Computed values

| Formula | System | Method | Remark | Harmonic O-H stretch wavenumber [cm-1] | O-H bond length [Å] | Bader charge of H [e] |
|---|---|---|---|---|---|---|
| interstitial H in amorphous InGaZnO4 of low density (4.75 g/cm³) | charge +1, as a hydroxyl whose O is bonded to Zn at 1.92 Å, Zn at 1.99 Å, with the next O 3.11 Å from H | r2SCAN meta-GGA | a learned potential made the glass; this method's wavenumbers just missed their lab check | 3827 | 0.961 | 0.59 |